- TiHfSr3GeO9 (#156), (10-10)-oriented surface: DFT-r2SCAN surface energy 1.12 J/m²
- rhodium indium telluride Rh3In6Te (#42), (100)-oriented surface: DFT-r2SCAN surface energy 0.95 J/m²
- V18Si18As17Te (#35), (001)-oriented surface: DFT-r2SCAN surface energy 0.73 J/m²
- neodymium scandium thorium oxide Nd7Sc8ThO24 (#6), (011)-oriented surface: DFT-r2SCAN surface energy 1.22 J/m²
- monoclinic yttrium oxytungstate, (001)-oriented surface: DFT-r2SCAN surface energy 1.14 J/m²
- Y2Ni (P3m1), (01-11) surface, no spin: DFT-PBEsol surface energy 1.11 J/m²
- HgSi2O4 (#216), (211)-oriented surface: DFT-r2SCAN (remark: may be polar) surface energy 1.31 J/m²
- Ru3Rh intermetallic (#11), (100)-oriented surface: DFT-r2SCAN surface energy 3.02 J/m²